Calculations on the reaction Me-amd* + HI* → HMe-amd* + I* on Ru(0001) (HMe-amd: N,N'-dimethylacetamidine, Me-amd: N,N'-dimethylacetamidinate) with r2SCAN+rVV10//rev-vdW-DF2 (remark: the same calculation in rev-vdW-DF2 missed its lab check) yield an activation barrier from the separately adsorbed reactants of 0.16 eV. With r2SCAN + Landauer transport, we obtain for the Σ3 (55-1)/(117)[1-10] asymmetric tilt grain boundary in fluorite CoSi2 (remark: this method missed its lab check on pure metals' clean boundaries; may depend on the cell's size; may not be converged) a specific resistance of 1.71 fΩ m², a mean electron reflection probability (incident from the (55-1) grain) of 57.9 %, a mean electron reflection probability (incident from the (117) grain) of 57.5 % and a Landauer conductance per area of 0.3376 ×10¹⁵ S/m². Calculations on the reaction In* + ZrCl4(g) → [1 Zr in In's place, with 1 Cl adsorbed]* + InCl3(g) at a top In atom (originally bonded to 5 O) on bare bixbyite-type In2O3(111) (cell area 1.78 nm²) with HSE06-D3(BJ)//r2SCAN+rVV10 (remark: not checked against measurements) yield a reaction energy of the conversion of -2.31 eV. With DD-PBE0 on r2SCAN+rVV10 geometries, we obtain for rock-salt MgO with 1 Be for Mg in 16 formula units ((001) film at -2% biaxial strain, space group Cm) (remark: not checked against measurements) a computed band gap of 8.23 eV. With r²SCAN, we obtain for the Σ5 (310)[001] symmetric tilt grain boundary in rock-salt TaC (remark: not checked against measurements) a work of separation to the crystal's plain, relaxed faces of 2.41 J/m² and a work of cleaving the perfect crystal on the boundary's planes of 4.47 J/m². Calculations on one indium atom incorporated on the nickel sublattice of NiAl at 4.2 Å below the Al/Ni-terminated (110) face with BEEF-vdW on rescaled rev-vdW-DF2 geometries (remark: the same calculation in rev-vdW-DF2 missed its lab check on pure metals) yield a substitution energy (In taken from gaseous InH3 minus 3/2 H2, Ni returned to ferromagnetic solid Ni) of 1.31 eV. Calculations on a surface Si atom (bonded to 4 O, and to C of the adsorbate; 3.3 Å below the adsorbate-free surface's top heavy atom) beside intact adsorbed 1,3-dimethylimidazol-2-ylidene on amorphous SiO2 surface with Si-CH3 species at an areal density of 4.1 nm⁻² (adsorption density 0.69 nm⁻²) with r2SCAN ΔSCF on r2SCAN+rVV10 geometries (remark: its lab check passed, but had no case like this; one small patch, and a learned potential made the glass) yield a core-level Si 2p3/2 binding energy (from the vacuum level of the adsorbate-free surface, calibrated to one measured line) of 107.69 eV, a core-level Si 2p3/2 binding-energy shift (relative to the substrate's own line) of -0.40 eV, an initial-state part of the Si 2p3/2 shift (relative to the substrate's own line) of -0.04 eV and a final-state (screening) part of the Si 2p3/2 shift (relative to the substrate's own line) of -0.36 eV. Calculations on cyclo[CH(SiCl3)CHCHCHCH]* → cyclo[CH(SiCl2)CHCHCHCH]* + Cl* on Co/Si-terminated CoSi(100) with optB88-vdW//rev-vdW-DF2 (remark: not checked against measurements) yield a reaction energy (each species adsorbed separately) of -1.07 eV. Calculations on an amorphous Si2N2O surface (NH2: 1.7 nm⁻², OH: 3.4 nm⁻², NH: 3.4 nm⁻²) with adsorbed O2 (coverage 0.85 per nm², reacted: split into O (on N) and O (on Si), 1 O-O bond opened) with ωB97M-V//r2SCAN+rVV10 (remark: not checked against measurements; one small patch, and a learned potential made the glass; the surface is metastable, as it has a lower form; other products may be lower) yield a reactive adsorption energy from the gas (negative if exothermic) of -0.08 eV. With r2SCAN+rVV10, we obtain for the reaction SiH2Cl2(g) → SiHCl2* + H* (dissociative adsorption; SiHCl2 goes to the Ge atom and H to the Si atom) at the two atoms of one dimer (bare Si and bare Ge) on clean Si0.75Ge0.25(001)-(2×1) strained to Si (−1.0%) (surface supercell of 2.36 nm²) (remark: this method missed its lab check on barriers; one random arrangement of the alloy) an activation barrier (from the adsorbed state) of 0.43 eV, a transition-state energy (relative to the separated reactants) of -0.05 eV, a reverse barrier of 2.05 eV and an overall barrier (largest rise from any state to a later one) of 0.43 eV. Calculations on tricarbonyl(2,3-dimethylbutadiene)ruthenium adsorbed on a full inhibitor layer of acetylacetone (enol) (bound by Hacac + NH2* → C5H7O2* + NH3; 3.4 per nm²) on a-Si3N4 slab terminated by NH2 (4.3 nm⁻²) and NH (4.3 nm⁻²) (cell footprint 1.16 nm², gas pressure set to 10 Pa) with transition-state theory on HSE06-D3(BJ)//r2SCAN+rVV10 (remark: not checked against measurements; one patch of a glass that a learned potential made; the slab has a lower form; with estimated vibrations) yield a log10 of the equilibrium fractional coverage by the intact molecule, ignoring reactions (250 °C) of -9.5. Calculations on SiF3CH3* → CH3* + SiF3* on the Si-terminated C49-TiSi2(021) surface (a < c < b) with RPBE//rev-vdW-DF2 (remark: not checked against measurements) yield a reaction energy (each species adsorbed separately) of -0.10 eV. With r2SCAN+rVV10, we obtain for the reaction HfCl4 → HfCl3* + Cl* at a full inhibitor layer of iodoethane (bound by EtI → C2H5* + I*; 1.7 per nm²), less one molecule per cell, on amorphous HfO2 with 6.7 OH per nm² (1.19 nm² cell) (remark: one patch of a glass that a learned potential made) a reacting Hf-O distance at the transition state of 2.09 Å, a reacting Cl-Hf distance at the transition state (shorter of two) of 2.54 Å and a reacting Cl-Hf distance at the transition state (longer of two) of 3.33 Å. With HSE, we obtain for interstitial Tc in diamond cubic Si (Fd-3m) (in its lowest form at each charge) (remark: a charge isn't stable at this strain) a transition level above the valence band top at +2% biaxial strain in the (001) plane in the most favourable orientation (0/-1) of 0.827 eV. Calculations on a Zn atom (bonded to 5 O; 3.66 Å from the defect) at an O vacancy holding one H (charge -1; as H on metal; the missing O was bonded to 4 Zn; nearest metals Zn at 1.8 Å, Zn at 1.9 Å, Zn at 2.4 Å, Zn at 2.6 Å and Zn at 3.2 Å) in non-crystalline In-Zn oxide of metal composition In:Zn = 1:5 with HSE06 on r2SCAN geometries (remark: such values missed their lab check; a learned potential made the glass; it may ionize in a larger cell; metals trap two of the electrons, and in HSE06 such forms are almost never as stable as charge +1) yield a quadrupole coupling C_Q of ⁶⁷Zn of -13.2 MHz. Calculations on In-substituted AlN in the layered hexagonal phase, kept flat, with In at 8.33% cation-site occupancy (pinned to the wurtzite polymorph's (0001) surface mesh, biaxial in-plane strain of -3%, cation disorder from a single Al44In4N48 SQS) with HSE06 on r2SCAN+rVV10 geometries (remark: not checked against measurements) yield an energy relative to the wurtzite film of 722.1 meV per formula unit. With RPBE ΔSCF on r2SCAN+rVV10 geometries, we obtain for a P atom (bonded to 3 H, and to Ti of the surface) of intact adsorbed PH3 on bare (100) face of TiN (adsorption density 0.86 nm⁻²) (remark: not checked against measurements) a core-level P 2p3/2 binding-energy shift (relative to P bonded to 3 H in gaseous PH3, after adding the adsorbate-free surface's work function) of -2.73 eV. With r2SCAN+rVV10 on rev-vdW-DF2 geometries, we obtain for an ordered monolayer of the carboxylic acid C7H6O2 (R-COOH → RCOO* + ½ H2, R = phenyl) on clean molybdenum (110) surface (remark: this kind of calculation missed its lab check; at one density or more, a carboxylate has bent over, and binds through its carbon too) a packing density with the lowest energy per molecule (out of 3.58, 4.09 and 4.77) of 3.58 molecules/nm². With detailed balance with unit sticking on optB88-vdW//rev-vdW-DF2, we obtain for SiO on CsCl-type RuSi(110) terminated by both Ru and Si (remark: the same calculation in rev-vdW-DF2 missed its lab check on binding energies; a pose that displaces a surface atom is lower) a log10 of the desorption rate constant in s⁻¹ (200 °C) of -3.6, a log10 of the desorption rate constant in s⁻¹ (300 °C) of -0.3 and a log10 of the desorption rate constant in s⁻¹ (400 °C) of 2.0. With scalar-relativistic r2SCAN, we obtain for an isolated system of one neutral nickel atom and one neutral palladium atom (lowest electronic state found, head-on collision, vs. center-of-mass energy) (remark: not checked against measurements) a distance of closest approach (at 1 eV) of 1.729 Å, a distance of closest approach (at 3 eV) of 1.650 Å, a distance of closest approach (at 10 eV) of 1.492 Å, a distance of closest approach (at 30 eV) of 1.292 Å, a distance of closest approach (at 100 eV) of 1.046 Å and a distance of closest approach (at 300 eV) of 0.820 Å. With r2SCAN+rVV10, we obtain for bis(cyclopentadienyl)cobalt adsorbed on pristine Co(0001) (supercell area of 0.84 nm²) (remark: crowded by its periodic images; the adsorbed molecule has a nearly broken bond) a molecular adsorption energy (negative if bound) of -1.87 eV. Calculations on B2 rhodium aluminide with RPBE//rev-vdW-DF2 yield a harmonic enthalpy of formation at 298 K of -1.061 eV/atom. With r²SCAN, we obtain for Mg-doped polar orthorhombic Hf0.5Zr0.5O2 (Pca2₁) with Mg on 3.12% of cation sites and charge-compensating vacancies on 1.56% of O sites ((111) layer under equibiaxial strain of +3%, one Zr16Hf15MgO63 special quasi-random cell, domain-wall-free switching through Pbcm with oxygen displaced across the cation layers) (remark: not checked against measurements) a switching barrier of 171.4 meV per formula unit, an energy of the reversed state relative to the start, with the dopants left in place of -5.6 meV per formula unit and a spontaneous polarization (half the charge switched along c) of 76.2 μC/cm². With HSE, we obtain for a stack of La-doped HfO2/SiO2 on Si(001) (interface 4, the lower (001) face of Si against SiO2) (remark: one small model of the interface; this method missed its lab check) a valence band offset (VBM of Si less that of amorphous SiO2) of 3.70 eV and a conduction band offset (CBM of amorphous SiO2 less that of Si) of 2.65 eV. With r2SCAN+rVV10, we obtain for the reaction MoOCl4* + H2 → MoHOCl3* + HCl on amorphous Al2O3 with 7.2 OH per nm², carrying the product of MoCl5 → MoCl4* + Cl* (with one of the surface's O pulled off it and onto the Mo in the product's settled form, so that the unit has no bond to the surface) (1.11 nm² cell) (remark: one patch of a glass that a learned potential made; the precursor's own reaction is doubtful; the slab has a lower form) a length of the new Mo-H bond in the product of 1.71 Å. Calculations on gaseous MoEtCl3 (name: trichloro(ethyl)molybdenum) with ωB97M-V//ωB97X-D3(BJ) (remark: the singlet is spin-contaminated, so the true gap is probably about twice this) yield an electronic energy of the singlet relative to the triplet of 0.35 eV. With PBEsol on r2SCAN geometries, we obtain for aluminum interstitial in amorphous MgAl2O4 (ensemble mean over amorphous models, lowest-energy site in each) (remark: not checked against measurements; a learned potential made the glass; a charge between them is left out, as it didn't stay on the guest) a transition level above valence band (+3/+1) of 2.89 eV. With r2SCAN+rVV10, we obtain for polar orthorhombic (space group No. 29) HfO2 with Al on 6.25% of cation sites, compensating V_O on 1.56% and uncompensated V_O on 3.12% of O sites (zero external stress, random alloy modelled by one Hf30Al2O61 SQS) a mean Born effective charge of Al of 3.35 e, a mean Born effective charge of Hf of 5.05 e and a mean Born effective charge of O of -2.59 e. With optB88-vdW//rev-vdW-DF2, we obtain for a layer of surface-bound CHC on (021)-oriented ZrSi2 with silicon termination (unit cell with c < a < b) (A = 0.92 nm²) (remark: not checked against measurements; the surface itself rearranges) a mean formation energy per adsorbate (9.8 per nm², against CH4(g) and H2(g)) of 3.12 eV and a mean formation energy per adsorbate (12.0 per nm², against CH4(g) and H2(g)) of 3.37 eV. With r²SCAN, we obtain for Co at the coincidence interface of Rh(111) with Si-terminated 3C-SiC(111) (substituting on the most compressed Rh site, one solute atom per 0.75 nm², matched at 4:3 surface cells, rotated by 30°, SiC strained by 0.7% and 0.7%) (remark: not checked against measurements; an idealized interface, with no sites tried inside the SiC) a segregation energy from a substitutional site in bulk Rh (negative if bound) of -0.07 eV. With scalar-relativistic r2SCAN, we obtain for an isolated system of one neutral chromium atom and one neutral tantalum atom (lowest electronic state found, unrestricted calculation) a net number of unpaired spins (0.7 Å apart) of 1, a net number of unpaired spins (0.8 Å apart) of 1, a net number of unpaired spins (0.9 Å apart) of 1, a net number of unpaired spins (1 Å apart) of 1, a net number of unpaired spins (1.1 Å apart) of 1 and a net number of unpaired spins (1.2 Å apart) of 1. Calculations on diffusion of the Si_Al-V_Al complex in fcc aluminum (path: the lowest for long-range travel) with GGA-PBEsol yield a migration barrier of 0.55 eV.